Calculated properties

formula & space group & system & method & result \\
\hline
HfN$_{6}$Ti$_{3}$Zr$_{2}$ & P1 & neutral Zr vacancy (site 2 of 2), cell size N$_{atoms}$ = 36 & DFT (r2SCAN) & N(E) within ~0.4 eV of E$_{F}$ 0.331 states/eV per atom \\
ordered In$_{0.5}$Al$_{0.5}$Bi(11$\bar{2}$0) surface & R$\bar{3}$m & 6.4-Å-thick slab & PET-MAD-S 1.6 (machine-learned potential) & surface energy 0.4 J m-2 \\